compound & space group & method & bulk modulus [GPa] & lab value \\
\hline
rock-salt zinc telluride & - & PET-OMat-S (machine-learned potential) & 56 & ZnTe (zincblende, F-43m): bulk modulus = 51 GPa \\
HfWO5 & Pmc21 & SevenNet-0 (machine-learned potential) & 24 & - \\
GeSSe & P3m1 & PBE+D3(BJ) & 39 & - \\
Al$_3$P$_2$As & Imm2 & DFT (PBEsol) & 82 & - \\
Rh & Fm-3m & optB88-vdW & 260 & bulk modulus = 282 GPa (298 K) \\
Ga$_2$In$_4$P$_3$As$_3$ & Cm & PET-OMat-S+D3(BJ) (machine-learned potential) & 62 & - \\
rock-salt EuTe & Fm-3m & DFT (PBE) & 34 & bulk modulus = 35.7 GPa (77.6 K) \\
Mo$_3$C$_2$Si & P6$_3$/mmc & SevenNet-l3i5 (machine-learned potential) & 232 & - \\